TASK gives N_O point defect close to the interface of amorphous Al2O3 on amorphous InGaZnO4 (depth in a-InGaZnO4 = 2.7 Å, relative to interface 2) (remark: one site in one model; a metastable level in HSE06; the glass itself may hold the carrier; includes a wider rearrangement of the stack; the same calculation in HSE06 missed its lab check) a 0/-1 trap level above the valence band edge of amorphous InGaZnO4 of 0.61 eV.
HSE06 hybrid DFT predicts that defect complex of an oxygen vacancy and an added hydrogen atom near the a-SiO2/a-InGaZnO4 heterointerface (depth in a-SiO2 = 5.6 Å, relative to interface 1) (remark: one site in one model; the passivant doesn't stay bonded at the defect; an unsure charge correction; its depth differs with its charge; this method missed its lab check) has a +3/+1 trap level above the valence band edge of amorphous InGaZnO4 of 2.29 eV.